Calculated properties

low-density amorphous InGaZnO4 (4.75 g/cm³), O atom (bonded to 1 In, 1 Ga and 1 Zn; 1.97 Å from the defect) at interstitial H (charge -1; as a hydroxyl; nearest metals In at 2.6 Å, Zn at 2.7 Å, In at 2.7 Å, Ga at 3.0 Å and Ga at 3.1 Å) | LAK on r²SCAN geometries (remark: such values missed their lab check; a learned potential made the glass; metals trap two of the electrons, and in HSE06 such forms are almost never as stable as charge +1) | ¹⁷O quadrupole coupling C_Q (eQV_zz/h) 4.59 MHz